| Crystal | Symmetry | Case | Functional | Remark | Highest zone-center phonon frequency [cm-1] |
|---|---|---|---|---|---|
| LiLa2AuO2Te2 | P-4m2, no. 115 | +1.5% biaxial strain parallel to (001) | DFT (PBEsol) | without LO-TO splitting | 392 |
| GaIn3As2BiSb | Cm, no. 8 | - | r2SCAN meta-GGA | without LO-TO splitting | 236 |